Compound, Symmetry, Case, Method, Remark, Result
La4Y2O9, C2/m, -2.25% biaxial strain in the (100) plane, MACE-MPA-0+D3(BJ) (machine-learned potential), -, "energy relative to the unstrained cell 8.154 meV/atom; mean in-plane stress, positive in tension -4.152 GPa"
LiCuIn2Te4, I-4, -, GGA-PBEsol, -, hole mass (harmonic mean over directions) 0.196 m_e
Li2BaGa2, "I4/mmm, No. 139", -, GGA-PBE, -, formation energy -0.31 eV per atom
LaWP3, "R-3c, No. 167", -, GGA-PBEsol, doubtful, density of states within about 0.2 eV of the Fermi level 0.386 states/eV per atom
Pb2SSe, "P-4m2, No. 115", -, GGA-PBEsol, doubtful: the gap is so narrow that the bands may be inverted, electron effective mass 0.43 electron masses
V4Ag5, "I4/mmm, No. 139", -, GGA-PBE, -, volume 16.2 Å³ per atom
Sn2GeSi, "P-4m2, No. 115", -, PET-MAD-S 1.6 (machine-learned potential), -, formation energy 0.09 eV per atom
CsRbAgSbCl6, "F-43m, No. 216", -, r2SCAN meta-GGA, -, formation energy -1.48 eV per atom